{"formula": "KBiS2", "sg": "P-3m1", "case": "(10-10) surface, 7.0 Å film", "xc": "HSE06", "remark": "doubtful: it includes the strain energy of another functional's geometry", "specific surface energy [J m-2]": 0.23}
{"formula": "Mg₂Cd₂Zn₃O₇", "sg": "#160", "case": "neutral missing Mg atom (site 1 of 2), 42-atom cell, from the pure elements", "xc": "r²SCAN+rVV10", "defect formation enthalpy ΔHf [eV]": 8.78}
{"formula": "Fe₅B₂Si", "sg": "#69", "case": "Pb dopant on a Fe site (4-fold site), 1 in 20", "xc": "r²SCAN", "density of states within about 0.4 eV of the Fermi energy [states/eV per atom]": 0.571, "degree of spin polarisation around EF [%]": -43.01, "cell spin magnetic moment [μ_B]": 39.86, "highest spin moment of any atom [μ_B]": 2.554}
{"formula": "AgTl₂VCl₆", "case": "(101̄0)-oriented film, about 12 Å thick (on the ordered crystal's own axes), with F for the outermost Cl", "xc": "r²SCAN", "E_vac − E_CBM [eV]": 4.51}